Computed values

crystal & space group & system & functional & remark & result \\
\hline
UCrC2 & Pnma, #62 & - & DFT (r2SCAN) & the crystal is unstable & energy given off in reacting with ice 3.06 eV per molecule \\
U2GeN2 & I4/mmm, #139 & - & DFT (r2SCAN) & the crystal is unstable & energy given off in reacting with ice 2.86 eV per molecule \\
U3ZrN4S2 & P-3m1, #164 & - & DFT (r2SCAN) & the crystal is unstable & energy given off in reacting with ice 1.15 eV per molecule \\
U3TiGe5 & P6_3/mcm, #193 & - & DFT (r2SCAN) & - & energy given off in reacting with ice 2.67 eV per molecule \\
U2AsN2 & P-3m1, #164 & - & DFT (r2SCAN) & - & energy given off in reacting with ice 1.15 eV per molecule \\
U2PS & C2/c, #15 & - & DFT (r2SCAN) & - & energy given off in reacting with ice 2.82 eV per molecule \\
UTiB4 & P6/mmm, #191 & - & DFT (r2SCAN) & - & energy given off in reacting with ice 2.65 eV per molecule \\
U2RuC2 & I4/mmm & - & DFT (r2SCAN) & - & energy given off in reacting with ice 2.88 eV per molecule \\
NaUN2 & R-3m, #166 & - & a search for the first reaction (r2SCAN), in part estimated by learned potentials & - & energy given off in reacting with ice 1.63 eV per molecule \\
CaUN2 & R-3m, #166 & - & DFT (r2SCAN) & the crystal is unstable & energy given off in reacting with ice 4.09 eV per molecule \\
URuB4 & Cmmm, #65 & species: ice, start: crystal & DFT-PBE & - & energy given off in reacting with ice 0.78 eV per molecule; mass that the first step takes up from ice 8.5 % \\
UFeAl & P-62m, #189 & - & DFT (r2SCAN) & the crystal is unstable & energy given off in reacting with ice 4.20 eV per molecule \\